Task: estimate the DFT (r2SCAN) result for CaGd2O4 in Cmcm.
Answer: quadrupole coupling size (Gd) 387 MHz and highest NQR line (Gd) 209 MHz

Task: estimate the DFT (r2SCAN) result for TiNbSnB in P-6m2.
Answer: quadrupole coupling size (Nb) 29.3 MHz, highest NQR line (Nb) 4.88 MHz and field gradient Vzz (B) -0.03 ×10²¹ V/m²

Q: What does r²SCAN+rVV10 give for BiSb3 in R-3m?
A: The quadrupole coupling size (Sb) is 106 MHz and the highest NQR line (Sb) is 29.9 MHz.

Q: What does r²SCAN+rVV10 give for BaBeCl4 in P2_1/m?
A: The quadrupole coupling size (Be) is 0.062 MHz and the highest NQR line (Be) is 0.033 MHz.